Computed values

DFT-HSE06 gives a P_Si-V_N pair in β-silicon nitride (on the N site with 3 Si neighbours at a mean 1.74 Å, net spin 1 μB at charge -1 and 0 μB at charge -2) (remark: one charge is never the lowest (negative U)) a transition level above valence band (-1/-2) of 4.24 eV and a transition level below conduction band (-1/-2) of 1.52 eV. DFT-r2SCAN gives an O atom (bonded to 2 In and 1 Ga at 1.78 to 2.22 Å) in indium gallium oxide (amorphous, 1 In per 2 Ga) (defect-free, quenched sample 8) (remark: such values missed their lab check; a learned potential made the glass) a quadrupole coupling C_Q of ¹⁷O of 5.71 MHz and a field-gradient asymmetry η of 0.29.